Computed values

HoScOs (space group #62)
functional: DFT-r2SCAN
electron-phonon-coupling-weighted log-average phonon energy: 9.7 meV
λ⟨ω²⟩ (r2SCAN): 33 meV²